Formula  System  Theory  Remark  Hole-capture cross section of the -4 charge state at 300 K, direct multiphonon process [cm²]
m-hafnium dioxide  Hg replacing Hf, net spin 1 μB at charge -3 and 0 μB at charge -4, in a metastable form at charge -3  r²SCAN + one-dimensional multiphonon theory with HSE06 coupling  one charge is never the lowest (negative U); it has rearranged away from the named sites; the host also self-traps holes; other routes probably dominate; such values missed their lab check badly, and real capture can be far faster  1.2e-22